Simulation summary

r2SCAN+rVV10 predicts that atomic neon (one atom) on free-standing pristine ML 1H-WS<sub>2</sub> (at the transition state for permeation) has a net spin moment of 0.00 Bohr magnetons.

HSE06 predicts that N_S point defect in suspended monolayer 1T-ZrS<sub>2</sub> (remark: such sites, shapes and spins missed their lab check) has a M<sub>tot</sub> (spin only, q = -1) of 0.0 Bohr magnetons, a minimum N–Zr distance for defect charge -1 of 2.04 angstrom and a net atomic charge of N from Bader analysis, charge state -1 of -1.60 e.